Within rMGGAC, Ga2Si2O7 [C2/m] is found to have an effective mass of electrons of 0.40 mₑ.
S [P21/c] (at a pressure of 2 GPa) was studied in AK13, where its effective mass of electrons equals 1.53 mₑ.